Computed values

We ran r2SCAN+rVV10 on SnCl4 adsorbed on methylated a-SiO2 representing SiOCH, with surface densities of 2.8 nm⁻² for Si-CH3 and 1.4 nm⁻² for OH (1.45 nm² supercell) (remark: one patch of a glass that a learned potential made; the slab may have a lower form) and found that its shortest distance from the molecule's Sn to the surface's O is 2.49 Å, its shortest distance from the molecule's Cl to the surface's H is 2.45 Å and its net Bader charge of the adsorbed molecule is -0.02 e.